## Mg on the Si site at the (110) twin boundary in MnP-type NiSi, solute coverage 1.47 atoms/nm²
DFT (PBEsol) results
remark: not checked against measurements
segregation energy relative to the equivalent site in bulk NiSi (negative if bound), most stable site: -0.38 eV